First-principles data

* nickel(II) perrhenate (NiRe2O8) (P-3m1), +3% (0001) biaxial strain, out-of-plane dimension fixed: r2SCAN+rVV10 magnetic moment 0.18 μB per atom
* MnFeZn4 (P4/mmm), +0.8% uniaxial strain along [100]: DFT-HSE06 magnetic moment 1.17 μB per atom
* gamma-nickel(II) orthosilicate: Hartree-Fock magnetic moment 0.57 μB per atom
* ordered Mo0.5W0.5Fe4 (Cmmm): r2SCAN+rVV10 magnetic moment 1.83 μB per atom
* MgCdCo2O4 (R3m): DFT-HSE06 (remark: not the ground state) magnetic moment 0.75 μB per atom
* Mn2FeZn (P4/mmm): optB88-vdW magnetic moment 1.47 μB per atom
* Ba2OsBiO6 (R-3), at 6 GPa: r2SCAN+rVV10 (remark: not the ground state) magnetic moment 0.30 μB per atom
* MnCoZn4 (P4/mmm), uniaxial strain ∥ [100]: -2%: DFT (LDA) magnetic moment 0.44 μB per atom
* Li3CeBi2 (P-3m1), -0.75% equibiaxial strain in (10-10): WC magnetic moment 0.16 μB per atom
* FeRu2In (R-3m): optB88-vdW magnetic moment 0.00 μB per atom
* Mg2TiNbO6 (R3): PBEsol+SOC magnetic moment 0.10 μB per atom
* CaNi2Sn2O7 (I4/mmm): DFT-PBEsol (remark: not the ground state) magnetic moment 0.31 μB per atom
* Cu3Au-type MnNi3: HSE12s magnetic moment 1.59 μB per atom; vs measured: saturation moment per atom = 1.02 μB (atomically ordered)
* Ca2MnO3 (Immm): rMS-RPBEl magnetic moment 0.53 μB per atom
* DyRuSi3 (I4mm): DFT-HSE06 magnetic moment 1.01 μB per atom
* Ta5Fe (P4/mmm), +2.4% equibiaxial strain in (100): HSEsol magnetic moment 0.07 μB per atom
* MnFe2Pt (R-3m): HISS (remark: not the ground state) magnetic moment 2.73 μB per atom
* Ca4Pt2FeNiN2 (I4/mmm), +1.6% (001) biaxial strain, out-of-plane dimension fixed: DFT-PBEsol magnetic moment 0.13 μB per atom
* L21 TiCo2Al: DFT-PBEsol magnetic moment 0.24 μB per atom; vs measured: saturation moment per atom = 0.175 μB (L2_1)
* YTiPdCu (F-43m): r2SCAN+D3(BJ)-ATM magnetic moment 0.44 μB per atom
* L21 CrCo2Al, +1% equibiaxial strain in (001): optB88-vdW magnetic moment 0.75 μB per atom; vs measured: unstrained CrCo2Al (Fm-3m): saturation moment per atom = 0.388 μB
* TiAu2 (I4/mmm), +1.2% biaxial strain in the (100) plane: mBEEF magnetic moment 0.19 μB per atom
* Ba2FeTaO6 (Fm-3m): BLYP (remark: not the ground state) magnetic moment 0.50 μB per atom
* ScCo4Zn (F-43m): MS-B86bl magnetic moment 0.89 μB per atom
* CoNi2Pd (R-3m): DFT-r2SCAN magnetic moment 0.92 μB per atom
* CuMn2As2O8 (P-1): LDA+U (remark: doubtful) magnetic moment 0.69 μB per atom
* Mn3Cu (Pm-3m): DFT-PBEsol magnetic moment 0.33 μB per atom
* CsNdS2 (P6_3/mmc), -3% equibiaxial strain in (0001): PBEsol+SOC magnetic moment 0.74 μB per atom
* FeCoNi2 (P4/mmm), -2% biaxial strain in the (001) plane: r2SCAN+SOC magnetic moment 1.46 μB per atom
* ordered MgMnSi0.75Ge0.25 (I4mm), uniaxial strain ∥ [110]: +1.5%: HISS (remark: not the ground state) magnetic moment 1.44 μB per atom
* Co3PtNi2 (P3m1): DFT-PBEsol magnetic moment 1.13 μB per atom
* SrMn2As2 (P-3m1), in the unit cell of SrMn2P2: DFT-HSE06 (remark: doubtful: it relaxed to a cell whose proportions differ from the given one's by over 8%) magnetic moment 2.00 μB per atom